Relaxed structures from a DFT study of these cases, among others:
- a bilayer of H-MoSTe (Te-Mo-S from the bottom) on MoSe2 in AbA BcB stacking; sites lettered from the bottom, anions in capitals, strained to a common lattice
- a bilayer of H-MoSTe (Te-Mo-S from the bottom) on MoSe2 in AbA CaC stacking; sites lettered from the bottom, anions in capitals, strained to a common lattice
- a bilayer of H-MoSTe (Te-Mo-S from the bottom) on MoSe2 midway between AbA BcB and AbA CaC stacking; sites lettered from the bottom, anions in capitals, strained to a common lattice
- a bilayer of H-MoSTe (Te-Mo-S from the bottom) on MoSe2 in AbA AbA stacking; sites lettered from the bottom, anions in capitals, strained to a common lattice
- a bilayer of H-MoSTe (Te-Mo-S from the bottom) on MoSe2 sliding from AbA BcB to AbA CaC stacking; sites lettered from the bottom, anions in capitals, strained to a common lattice
- a bilayer of H-MoSTe (Te-Mo-S from the bottom) on MoSe2 with its upper layer shifted 1/6 of the cell's long diagonal from AbA AbA stacking; sites lettered from the bottom, anions in capitals, strained to a common lattice
- a bilayer of H-MoSTe (Te-Mo-S from the bottom) on MoSe2 with its upper layer shifted 5/12 of the cell's long diagonal from AbA AbA stacking; sites lettered from the bottom, anions in capitals, strained to a common lattice
- a bilayer of H-MoSTe (Te-Mo-S from the bottom) on MoSe2 with its upper layer shifted 7/12 of the cell's long diagonal from AbA AbA stacking; sites lettered from the bottom, anions in capitals, strained to a common lattice

They can include metastable forms, forms that only their symmetry keeps from distorting, and reference structures, such as a clean host or a free molecule. Many lattices were held, and may come from another functional.

A free-standing sheet (2 Mo, 1 S, 2 Se and 1 Te atoms), relaxed in r2SCAN+rVV10:
6
Lattice="2.8797 -1.6626 0 2.8797 1.6626 0 0 0 24" pbc="T T F"
Se 0 0 6.632
Mo 1.92 0 8.285
Se 0 0 9.939
Te 0 0 13.985
Mo 1.92 0 15.888
S 0 0 17.368

A free-standing sheet (2 Mo, 1 S, 2 Se and 1 Te atoms), relaxed in r2SCAN+rVV10 with the layers' lateral shift held:
6
Lattice="2.8797 -1.6626 0 2.8797 1.6626 0 0 0 24" pbc="T T F"
Se 0.003 0 6.751
Mo 1.92 0 8.404
Se 5.756 0 10.058
Te 0.964 0 13.866
Mo 2.879 0 15.77
S 0.957 0 17.249

A free-standing sheet (2 Mo, 1 S, 2 Se and 1 Te atoms), relaxed in r2SCAN+rVV10:
6
Lattice="2.8797 -1.6626 0 2.8797 1.6626 0 0 0 24" pbc="T T F"
Se 0 0 6.903
Mo 1.92 0 8.555
Se 0 0 10.21
Te 1.92 0 13.715
Mo 3.84 0 15.617
S 1.92 0 17.097

A free-standing sheet (2 Mo, 1 S, 2 Se and 1 Te atoms), relaxed in r2SCAN+rVV10 with the layers' lateral shift held:
6
Lattice="2.8797 -1.6626 0 2.8797 1.6626 0 0 0 24" pbc="T T F"
Se 5.758 0 6.88
Mo 1.92 0 8.532
Se 0.001 0 10.187
Te 2.398 0 13.738
Mo 4.32 0 15.641
S 2.401 0 17.12

A free-standing sheet (2 Mo, 1 S, 2 Se and 1 Te atoms), relaxed in r2SCAN+rVV10 with the layers' lateral shift held:
6
Lattice="2.8797 -1.6626 0 2.8797 1.6626 0 0 0 24" pbc="T T F"
Se 0 0 6.865
Mo 1.92 0 8.518
Se 0 0 10.172
Te 2.88 0 13.752
Mo 4.8 0 15.655
S 2.879 0 17.135

A free-standing sheet (2 Mo, 1 S, 2 Se and 1 Te atoms), relaxed in r2SCAN+rVV10 with the layers' lateral shift held:
6
Lattice="2.8797 -1.6626 0 2.8797 1.6626 0 0 0 24" pbc="T T F"
Se 0.001 0 6.895
Mo 1.92 0 8.549
Se 5.758 0 10.202
Te 3.361 0 13.722
Mo 5.279 0 15.625
S 3.358 0 17.104

A free-standing sheet (2 Mo, 1 S, 2 Se and 1 Te atoms), relaxed in r2SCAN+rVV10:
6
Lattice="2.8797 -1.6626 0 2.8797 1.6626 0 0 0 24" pbc="T T F"
Se 0 0 6.928
Mo 1.92 0 8.581
Se 0 0 10.235
Te 3.84 0 13.689
Mo 0 0 15.593
S 3.84 0 17.072

A free-standing sheet (2 Mo, 1 S, 2 Se and 1 Te atoms), relaxed in r2SCAN+rVV10 with the layers' lateral shift held:
6
Lattice="2.8797 -1.6626 0 2.8797 1.6626 0 0 0 24" pbc="T T F"
Se 5.757 0 6.755
Mo 1.92 0 8.408
Se 0.003 0 10.062
Te 4.796 0 13.862
Mo 0.961 0 15.765
S 4.803 0 17.245

A free-standing sheet (2 Mo, 1 S, 2 Se and 1 Te atoms), relaxed in rev-vdW-DF2:
6
Lattice="2.8729 -1.6587 0 2.8729 1.6587 0 0 0 24" pbc="T T F"
Se 0 0 6.646
Mo 1.915 0 8.316
Se 0 0 9.988
Te 0 0 13.942
Mo 1.915 0 15.864
S 0 0 17.354

A free-standing sheet (2 Mo, 1 S, 2 Se and 1 Te atoms), relaxed in rev-vdW-DF2 with the layers' lateral shift held:
6
Lattice="2.8729 -1.6587 0 2.8729 1.6587 0 0 0 24" pbc="T T F"
Se 0.003 0 6.761
Mo 1.916 0 8.431
Se 5.743 0 10.104
Te 0.961 0 13.827
Mo 2.872 0 15.749
S 0.955 0 17.239

A free-standing sheet (2 Mo, 1 S, 2 Se and 1 Te atoms), relaxed in rev-vdW-DF2:
6
Lattice="2.8729 -1.6587 0 2.8729 1.6587 0 0 0 24" pbc="T T F"
Se 0 0 6.928
Mo 1.915 0 8.597
Se 0 0 10.271
Te 1.915 0 13.66
Mo 3.831 0 15.581
S 1.915 0 17.072

A free-standing sheet (2 Mo, 1 S, 2 Se and 1 Te atoms), relaxed in rev-vdW-DF2 with the layers' lateral shift held:
6
Lattice="2.8729 -1.6587 0 2.8729 1.6587 0 0 0 24" pbc="T T F"
Se 5.744 0 6.9
Mo 1.915 0 8.57
Se 0.002 0 10.243
Te 2.393 0 13.688
Mo 4.31 0 15.609
S 2.395 0 17.1

A free-standing sheet (2 Mo, 1 S, 2 Se and 1 Te atoms), relaxed in rev-vdW-DF2 with the layers' lateral shift held:
6
Lattice="2.8729 -1.6587 0 2.8729 1.6587 0 0 0 24" pbc="T T F"
Se 0 0 6.884
Mo 1.915 0 8.554
Se 0 0 10.226
Te 2.873 0 13.704
Mo 4.788 0 15.626
S 2.873 0 17.116

A free-standing sheet (2 Mo, 1 S, 2 Se and 1 Te atoms), relaxed in rev-vdW-DF2 with the layers' lateral shift held:
6
Lattice="2.8729 -1.6587 0 2.8729 1.6587 0 0 0 24" pbc="T T F"
Se 0.001 0 6.917
Mo 1.915 0 8.588
Se 5.745 0 10.26
Te 3.354 0 13.67
Mo 5.267 0 15.592
S 3.35 0 17.082

A free-standing sheet (2 Mo, 1 S, 2 Se and 1 Te atoms), relaxed in rev-vdW-DF2:
6
Lattice="2.8729 -1.6587 0 2.8729 1.6587 0 0 0 24" pbc="T T F"
Se 0 0 6.957
Mo 1.915 0 8.627
Se 0 0 10.299
Te 3.831 0 13.631
Mo 0 0 15.553
S 3.831 0 17.043

A free-standing sheet (2 Mo, 1 S, 2 Se and 1 Te atoms), relaxed in rev-vdW-DF2 with the layers' lateral shift held:
6
Lattice="2.8729 -1.6587 0 2.8729 1.6587 0 0 0 24" pbc="T T F"
Se 5.743 0 6.766
Mo 1.915 0 8.436
Se 0.003 0 10.108
Te 4.784 0 13.822
Mo 0.958 0 15.744
S 4.792 0 17.234

A free-standing sheet (2 Mo, 1 S, 2 Se and 1 Te atoms), relaxed in optB86b-vdW:
6
Lattice="2.8703 -1.6572 0 2.8703 1.6572 0 0 0 24" pbc="T T F"
Se 0 0 6.643
Mo 1.914 0 8.313
Se 0 0 9.986
Te 0 0 13.944
Mo 1.914 0 15.866
S 0 0 17.357

A free-standing sheet (2 Mo, 1 S, 2 Se and 1 Te atoms), relaxed in optB86b-vdW with the layers' lateral shift held:
6
Lattice="2.8703 -1.6572 0 2.8703 1.6572 0 0 0 24" pbc="T T F"
Se 0.003 0 6.756
Mo 1.914 0 8.427
Se 5.738 0 10.1
Te 0.96 0 13.83
Mo 2.87 0 15.753
S 0.954 0 17.244

A free-standing sheet (2 Mo, 1 S, 2 Se and 1 Te atoms), relaxed in optB86b-vdW:
6
Lattice="2.8703 -1.6572 0 2.8703 1.6572 0 0 0 24" pbc="T T F"
Se 0 0 6.921
Mo 1.914 0 8.591
Se 0 0 10.265
Te 1.914 0 13.666
Mo 3.827 0 15.587
S 1.914 0 17.079

A free-standing sheet (2 Mo, 1 S, 2 Se and 1 Te atoms), relaxed in optB86b-vdW with the layers' lateral shift held:
6
Lattice="2.8703 -1.6572 0 2.8703 1.6572 0 0 0 24" pbc="T T F"
Se 5.739 0 6.894
Mo 1.913 0 8.565
Se 0.002 0 10.238
Te 2.391 0 13.693
Mo 4.306 0 15.614
S 2.393 0 17.106

A free-standing sheet (2 Mo, 1 S, 2 Se and 1 Te atoms), relaxed in optB86b-vdW with the layers' lateral shift held:
6
Lattice="2.8703 -1.6572 0 2.8703 1.6572 0 0 0 24" pbc="T T F"
Se 0 0 6.878
Mo 1.913 0 8.549
Se 0 0 10.222
Te 2.871 0 13.708
Mo 4.784 0 15.631
S 2.87 0 17.122

A free-standing sheet (2 Mo, 1 S, 2 Se and 1 Te atoms), relaxed in optB86b-vdW with the layers' lateral shift held:
6
Lattice="2.8703 -1.6572 0 2.8703 1.6572 0 0 0 24" pbc="T T F"
Se 0.001 0 6.912
Mo 1.914 0 8.583
Se 5.74 0 10.255
Te 3.351 0 13.675
Mo 5.262 0 15.597
S 3.347 0 17.088

A free-standing sheet (2 Mo, 1 S, 2 Se and 1 Te atoms), relaxed in optB86b-vdW:
6
Lattice="2.8703 -1.6572 0 2.8703 1.6572 0 0 0 24" pbc="T T F"
Se 0 0 6.95
Mo 1.914 0 8.622
Se 0 0 10.294
Te 3.827 0 13.636
Mo 0 0 15.559
S 3.827 0 17.049

A free-standing sheet (2 Mo, 1 S, 2 Se and 1 Te atoms), relaxed in optB86b-vdW with the layers' lateral shift held:
6
Lattice="2.8703 -1.6572 0 2.8703 1.6572 0 0 0 24" pbc="T T F"
Se 5.738 0 6.761
Mo 1.913 0 8.431
Se 0.003 0 10.104
Te 4.78 0 13.826
Mo 0.957 0 15.749
S 4.787 0 17.239

A free-standing sheet (2 Mo, 1 S, 2 Se and 1 Te atoms), relaxed in LDA:
6
Lattice="2.8299 -1.6338 0 2.8299 1.6338 0 0 0 24" pbc="T T F"
Se 0 0 6.667
Mo 1.887 0 8.321
Se 0 0 9.975
Te 0 0 13.95
Mo 1.887 0 15.858
S 0 0 17.332

A free-standing sheet (2 Mo, 1 S, 2 Se and 1 Te atoms), relaxed in LDA with the layers' lateral shift held:
6
Lattice="2.8299 -1.6338 0 2.8299 1.6338 0 0 0 24" pbc="T T F"
Se 0.002 0 6.805
Mo 1.887 0 8.458
Se 5.657 0 10.114
Te 0.946 0 13.813
Mo 2.829 0 15.72
S 0.941 0 17.195

A free-standing sheet (2 Mo, 1 S, 2 Se and 1 Te atoms), relaxed in LDA:
6
Lattice="2.8299 -1.6338 0 2.8299 1.6338 0 0 0 24" pbc="T T F"
Se 0 0 7.005
Mo 1.887 0 8.657
Se 0 0 10.315
Te 1.887 0 13.613
Mo 3.773 0 15.52
S 1.887 0 16.995

A free-standing sheet (2 Mo, 1 S, 2 Se and 1 Te atoms), relaxed in LDA with the layers' lateral shift held:
6
Lattice="2.8299 -1.6338 0 2.8299 1.6338 0 0 0 24" pbc="T T F"
Se 5.658 0 6.97
Mo 1.886 0 8.623
Se 0.002 0 10.28
Te 2.357 0 13.647
Mo 4.245 0 15.555
S 2.359 0 17.03

A free-standing sheet (2 Mo, 1 S, 2 Se and 1 Te atoms), relaxed in LDA with the layers' lateral shift held:
6
Lattice="2.8299 -1.6338 0 2.8299 1.6338 0 0 0 24" pbc="T T F"
Se 0 0 6.951
Mo 1.886 0 8.604
Se 0.001 0 10.26
Te 2.83 0 13.666
Mo 4.716 0 15.575
S 2.83 0 17.049

A free-standing sheet (2 Mo, 1 S, 2 Se and 1 Te atoms), relaxed in LDA with the layers' lateral shift held:
6
Lattice="2.8299 -1.6338 0 2.8299 1.6338 0 0 0 24" pbc="T T F"
Se 0.001 0 6.995
Mo 1.887 0 8.648
Se 5.659 0 10.304
Te 3.304 0 13.622
Mo 5.188 0 15.531
S 3.3 0 17.005

A free-standing sheet (2 Mo, 1 S, 2 Se and 1 Te atoms), relaxed in LDA:
6
Lattice="2.8299 -1.6338 0 2.8299 1.6338 0 0 0 24" pbc="T T F"
Se 0 0 7.042
Mo 1.887 0 8.696
Se 0 0 10.352
Te 3.773 0 13.574
Mo 0 0 15.483
S 3.773 0 16.957

A free-standing sheet (2 Mo, 1 S, 2 Se and 1 Te atoms), relaxed in LDA with the layers' lateral shift held:
6
Lattice="2.8299 -1.6338 0 2.8299 1.6338 0 0 0 24" pbc="T T F"
Se 5.658 0 6.81
Mo 1.887 0 8.464
Se 0.002 0 10.119
Te 4.713 0 13.807
Mo 0.944 0 15.715
S 4.719 0 17.189

A free-standing sheet (2 Mo, 1 S, 2 Se and 1 Te atoms), relaxed in r2SCAN+rVV10 with the layers' lateral shift held:
6
Lattice="2.8797 -1.6626 0 2.8797 1.6626 0 0 0 24" pbc="T T F"
Se 2.88 1.66 6.817
Mo 1.92 0 8.47
Se 2.88 -1.659 10.124
Te 2.88 0.412 13.8
Mo 4.8 0.416 15.704
S 2.88 0.419 17.183
